* diamond-cubic Ge in Fd-3m, As on Ge's site next to a vacancy of Ge, at the measured lattice, charge -2, spin 1/2, about Cs symmetry, nucleus: Ge with 4 Ge at 2.45 to 2.46 Å, 4.28 Å from the atom with the most spin, mean of 2 alike: r²SCAN on HSE06 geometries (remark: probably depends on the cell's size; sensitive to the k-mesh; the isotropic part lacks core polarization) isotropic component of the germanium-73 hyperfine tensor -4.91 MHz, anisotropic ⁷³Ge hyperfine coupling constant b (A∥ = a + 2b) -1.23 MHz
* argutite (GeO₂), nearest-neighbor V(Ge)–Sb(Ge) pair, charge -2, spin 1/2, about C1 symmetry, nucleus: Ge with 6 O at 1.74 to 1.96 Å, 1.91 Å from the atom with the most spin: DD-PBE0 on HSE06 geometries (remark: the isotropic part lacks core polarization) isotropic component of the germanium-73 hyperfine tensor 10.7 MHz, anisotropic ⁷³Ge hyperfine coupling constant b (A∥ = a + 2b) 0.26 MHz